Computed values

| Crystal | Space group | System | Method | Remark | Result |
|---|---|---|---|---|---|
| 4H-SiC | - | vanadium replacing Si paired with a Si-on-C antisite defect, 4H polytype, charge -1, spin 1, on the quasi-cubic site of C and the quasi-cubic site of Si, about C3v symmetry, nucleus: C with 3 Si at 1.83 to 1.84 Å and 1 V at 2.00 Å, 2.0 Å from the atom with the most spin, mean of 3 alike | HSE06 hybrid DFT | - | carbon-13 contact hyperfine coupling -10.3 MHz; dipolar ¹³C hyperfine coupling constant T (A∥ = a_iso + 2T) 1.47 MHz; N↑ − N↓ in the atom's Voronoi cell 0.010 electrons; s contribution to the site's PAW-sphere spin magnetisation -0.003 electrons; site-projected net spin of p character (PAW sphere) -0.011 electrons |
| corundum (Al2O3) | - | F_O–C_Al complex, charge +1, spin 1/2, about C1 symmetry, nucleus: C with 3 O at 1.39 to 1.40 Å, part of the defect and with the most spin | PBEsol on HSE06 geometries | - | carbon-13 contact hyperfine coupling 333 MHz; dipolar ¹³C hyperfine coupling constant T (A∥ = a_iso + 2T) 73.7 MHz; N↑ − N↓ in the atom's Voronoi cell 0.628 electrons |
| diamond (C) | - | Mg_C–Be_C complex, charge -1, spin 1/2, about Cs symmetry, nucleus: C with 3 C at 1.49 to 1.50 Å and 1 Mg at 2.01 Å, with the most spin | r2SCAN on HSE06 geometries | in a test radical the isotropic part was over 25% off the all-electron value | carbon-13 contact hyperfine coupling 135 MHz; dipolar ¹³C hyperfine coupling constant T (A∥ = a_iso + 2T) 53.8 MHz |
| wurtzite AlN | P63mc, hexagonal | Li_Al–C_N complex, charge -2, spin 1/2, about C3v symmetry, nucleus: C with 3 Al at 1.89 Å and 1 Li at 2.21 Å, part of the defect and with the most spin | HSE06 hybrid DFT | - | carbon-13 contact hyperfine coupling 43.8 MHz; dipolar ¹³C hyperfine coupling constant T (A∥ = a_iso + 2T) 60.2 MHz; N↑ − N↓ in the atom's Voronoi cell 0.695 electrons; s contribution to the site's PAW-sphere spin magnetisation 0.018 electrons; site-projected net spin of p character (PAW sphere) 0.336 electrons |
| beta-Ga2O3 | C2/m, monoclinic | Li_Ga–C_O complex, charge +1, spin 1/2, on the Ga site with 6 O at a mean 2.00 Å and the O site with 4 Ga at a mean 2.01 Å, about Cs symmetry, nucleus: C with 2 O at 1.39 Å, 1 Ga at 2.01 Å and 1 Li at 2.11 Å, part of the defect and with the most spin | PBEsol on HSE06 geometries | this charge is never the stable one | carbon-13 contact hyperfine coupling 108 MHz; dipolar ¹³C hyperfine coupling constant T (A∥ = a_iso + 2T) 60.0 MHz; N↑ − N↓ in the atom's Voronoi cell 0.529 electrons |
| alpha-quartz SiO2 | - | Na_i–C_O complex, charge 0, spin 1/2, about C1 symmetry, nucleus: C with 3 Si at 1.82 to 1.85 Å, part of the defect and with the most spin | PBEsol on HSE06 geometries | - | carbon-13 contact hyperfine coupling 51.3 MHz; dipolar ¹³C hyperfine coupling constant T (A∥ = a_iso + 2T) 64.6 MHz; N↑ − N↓ in the atom's Voronoi cell 0.771 electrons |